Simulation summary

[DFT-PBE] Mg2Hg2S3Se (space group R3m), (11-20) surface, 6.3 Å film: specific surface energy = 0.35 J m⁻²
[HSEsol] MgCdZn3Se5 (space group Imm2), (100) slab, 4.1 Å thick film: E_vac − E_CBM = 3.26 eV
[DFT-r2SCAN] tantalum pentoxide (space group Pmmn), (010) slab, 13.1 Å thick film: ionisation energy = 5.89 eV
[DFT-r2SCAN] Al3Ga5Te2Se2S4, freestanding sheet: formation energy = -0.71 eV per atom
[DFT-r2SCAN] InCr3O4Cl4, freestanding sheet: theoretical VBM–CBM gap = 1.74 eV
[DFT (LDA)] tetragonal silicon disulfide (space group I-42d), (110) slab, 13.6 Å thick film (remark: doubtful: it includes the strain energy of another functional's geometry): specific surface energy = 0.81 J m⁻²
[DFT-PBEsol] ordered Ge0.5Si0.5C (space group R3m), (11-20) slab, d_slab = 9.5 Å, hydrogen termination: E_vac − E_CBM = 2.72 eV
[DFT-PBEsol] D022 titanium trialuminide, (100) slab, 7.6 Å thick film: density of states within about 0.2 eV of the Fermi energy = 0.741 states/eV per atom